DFT results

BaCaSb (space group P4/nmm)
functional: r²SCAN+rVV10
heat of formation: -1.08 eV per atom

SrLaAuTe2S (space group Cmcm)
functional: r²SCAN+rVV10
heat of formation: -1.57 eV per atom

CoWO3F2 (space group Cmcm)
functional: r²SCAN+U shifted to the HSE06 gap
lowest photon energy with direct absorption coefficient α_dir ≥ 1 μm⁻¹: 4.01 eV
calculated absorption onset energy minus bandgap: 0.05 eV
lowest photon energy with direct absorption coefficient α_dir ≥ 10 μm⁻¹: 4.62 eV
direct absorption coefficient at 589 nm: 0.00 per μm
ideal solar cell efficiency η (thickness L = 0.5 μm, direct absorption): 0.0 %

CaRhAl11 (space group C2/m)
functional: r²SCAN
11 component of the elastic stiffness tensor in Voigt notation: 167 GPa
12 component of the elastic stiffness tensor in Voigt notation: 56.4 GPa
13 component of the elastic stiffness tensor in Voigt notation: 61.5 GPa
22 component of the elastic stiffness tensor in Voigt notation: 171 GPa
23 component of the elastic stiffness tensor in Voigt notation: 68.9 GPa
33 component of the elastic stiffness tensor in Voigt notation: 117 GPa